| compound | space group | system | functional | distance between the W-W neighbours that the load stretches most (at 12.5% tensile strain) [Å] | distance between the W-W neighbours that the load stretches most (at 15% tensile strain) [Å] | distance between the W-W neighbours that the load stretches most (at 16.2% tensile strain) [Å] | distance between the W-W neighbours that the load stretches most (at 17.5% tensile strain) [Å] |
|---|---|---|---|---|---|---|---|
| W | Im-3m, cubic | ordered alloy formed by replacing 1 out of every 16 W atoms with Ge, neutral W15Ge cell of symmetry Pm-3m, in tension along [100], other stresses relaxed | DFT-r2SCAN | 3.598 | 3.668 | 3.704 | 3.731 |